rVV10 predicts that a neutral missing molybdenum atom (VMo) (site 1 of 2) in ReMo2NbS8 (Pmm2, no. 25) (24-atom supercell, referenced to the pure elements) has a defect formation energy of 4.74 eV.

r²SCAN predicts that BaCuAs (P213) has an average volume per atom of 25.1 Å³/atom.

PBEsol predicts that BiAgBa (P-6m2, no. 187) has a formation energy per atom of -0.64 eV per atom.

BEEF-vdW predicts that a chromium substitutional on silicon (CrSi) in CaF2-type cobalt disilicide (1 of 16 replaced) has an electronic DOS in a window of about ±0.4 eV centered on the Fermi energy of 0.397 states/eV per atom.

BEEF-vdW gives Ti5MnPt6 (Immm) an electronic DOS in a window of about ±0.4 eV centered on the Fermi energy of 0.954 states/eV per atom, a spin polarization ratio near the Fermi energy of -8.11 % and a maximum local spin moment of 3.467 μB.

PET-OMAD-S (machine-learned potential) predicts that a sulfur substitutional on chlorine (SCl) in Bi4BaO6Cl2 (I4/mmm, no. 139) (1 of 4 replaced) (remark: doubtful: it includes the strain energy of another functional's geometry) has a substitutional energy of 1.53 eV.

rSCAN predicts that a neutral missing ruthenium atom (VRu) in FeRu2HfC (P4/mmm, no. 123) (30 atoms/cell) has an electronic DOS in a window of about ±0.4 eV centered on the Fermi energy of 0.456 states/eV per atom, a spin polarization ratio near the Fermi energy of -6.87 %, a M_tot per cell of 4.533 μB and a maximum local spin moment of 1.513 μB.

LDA gives PdPtGe (P3m1) (remark: doubtful: it includes the strain energy of another functional's geometry) a formation energy per atom of -0.34 eV per atom.

PBEsol predicts that a neutral missing carbon atom (VC) in TaTi2C2N (P-3m1, no. 164) (24-atom supercell, referenced to the pure elements) has a defect formation energy of 0.92 eV.

PBEsol gives a neutral missing ruthenium atom (VRu) in Ga3Rh2Ru (P-3m1, no. 164) (36 atoms/cell) an electronic DOS in a window of about ±0.4 eV centered on the Fermi energy of 0.296 states/eV per atom.

BEEF-vdW gives NiCaAsN(100) (P4/nmm, no. 129) (5.5 Å thin film) (remark: doubtful: it includes the strain energy of another functional's geometry) an E_surf of 1.09 J/m2.

rVV10 gives GaZnMg6 (I4/mmm, no. 139) (remark: doubtful) an electronic DOS in a window of about ±0.4 eV centered on the Fermi energy of 0.374 states/eV per atom.

r²SCAN gives Li substituting for Ni in L12 MnNi3 (Pm-3m) (1 in 24) a substitutional energy of 0.75 eV.

AM05 gives AuLiS2(100) (C2/m, no. 12) (6.7 Å thin film) an E_surf of 0.22 J/m2.

r²SCAN gives a zirconium substitutional on magnesium (ZrMg) in magnesium peroxide (Pa-3, no. 205) (1 of 8 replaced) a substitutional energy of -2.40 eV.

PBEsol predicts that lanthanum oxybromide(101) (P4/nmm, no. 129) (14.3 Å thin film) has an ionization energy of 4.37 eV.

PBEsol gives Pd3NiCo4Fe2 (P1, no. 1) an electronic DOS in a window of about ±0.4 eV centered on the Fermi energy of 1.031 states/eV per atom, a spin polarization ratio near the Fermi energy of -56.94 %, a maximum local spin moment of 2.685 μB and a mixing enthalpy with respect to C2/m FeCo2Ni2 and C2/m FeCo2Pd2 of 11.95 meV per atom.

HSE06 predicts that a neutral gallium-on-manganese antisite (GaMn) in Ga2Co3Mn (Cmmm, no. 65) (24 atoms/cell) (remark: doubtful: the cells may be in different spin or electronic states, so their differences needn't come from the stated change) has an electronic DOS in a window of about ±0.4 eV centered on the Fermi energy of 0.281 states/eV per atom, a spin polarization ratio near the Fermi energy of -7.60 % and a M_tot per cell of 26.45 μB.

HSE06 gives a neutral germanium-on-platinum antisite (GePt) in PtCa2Ge2 (C2/m, no. 12) (30 atoms/cell) an electronic DOS in a window of about ±0.4 eV centered on the Fermi energy of 0.284 states/eV per atom.

HISS predicts that a neutral missing scandium atom (VSc) (site 1 of 3) in Sc3PTe (P-1, no. 2) (30 atoms/cell) has an electronic DOS in a window of about ±0.4 eV centered on the Fermi energy of 0.504 states/eV per atom.

r2SCAN+rVV10 gives ReGe5N6O3 (P1, no. 1) (intermediate pair configuration) (remark: doubtful: it includes the strain energy of another functional's geometry) a pair association energy (negative favors association) of -0.269 eV.

r2SCAN+SOC predicts that a zirconium substitutional on niobium (Zr_Nb) (site 3 of 5) in SnVNb14 (P4/mmm, no. 123) (1 of 28 replaced) has a substitutional energy of 0.26 eV.

PBEsol gives wolframite-type FeMoO4 (P2/c) a lattice parameter a of 4.604 Å, a unit-cell parameter b of 5.615 Å, a c lattice constant of 4.891 Å, a crystallographic density D_x of 5.669 g/cc, a mean distance to the closest neighbouring atom of 1.876 Å and a β (conventional cell) of 90.47 degrees. As measured, FeMoO4 (β (MnMoO4 type, monoclinic), C2/m) has a density of 4.368 g/cm³ (X-ray density).

PBEsol+DMFT gives MoTa4 (R-3m, no. 166) a largest local d moment surviving at long times in the paramagnet of 0.086 μB, a largest equal-time local magnetic moment of any d shell of 1.718 μB and a quasiparticle mass enhancement factor m*/m_b of 1.015.

HISS gives Hg2Cd4Se5Te (Cm, no. 8) a theoretical maximum gap around the Fermi energy of 1.074 eV and a theoretical energy separation between the highest filled and lowest empty states of 1.074 eV.

PBEsol gives Bi2In3La(001) (C2/c, no. 15) (13.8 Å thin film) an E_surf of 0.41 J/m2.

MVS gives Rb2Sb2Al2O7 (P-3m1) a theoretical bandgap of 4.17 eV.

HISS predicts that PdCo3(10-10) (P63/mmc, no. 194) (8.9 Å thin film) has an electronic DOS in a window of about ±0.2 eV centered on the Fermi energy of 0.190 states/eV per atom and a spin polarization ratio near the Fermi energy of 7.91 %.

HSE06 gives RhPt2Ni5 (I4/mmm) a theoretical bandgap of 0.00 eV.

r²SCAN predicts that O substituting for N (site 3 of 7) in Sc4In3N7 (Imm2) (1 in 14) has a lattice parameter a of 3.235 Å, a unit-cell parameter b of 4.569 Å, a c lattice constant of 22.59 Å, an average bond length at the dopant site (6 nearest neighbors) of 2.326 Å and a change in cell volume per atom of -0.061 %.

r²SCAN predicts that a neutral missing scandium atom (VSc) (next to 3 In, 2 Sc and 3 Te) in In3Sc10Te3 (P-62m, no. 189) (32 atoms/cell) has an electronic DOS in a window of about ±0.4 eV centered on the Fermi energy of 0.748 states/eV per atom.

LDA predicts that AuSn(110) (Pm-3m, no. 221) (12.3 Å thin film) (remark: doubtful: it includes the strain energy of another functional's geometry) has an E_surf of 0.58 J/m2.